When a sheet of In2AlGa3Se4S2 is calculated with GGA-PBEsol, the alloy formation energy referenced to the corresponding InGa₂Se₂S and InAl₂Se₂S sheets is -4.306 meV per atom.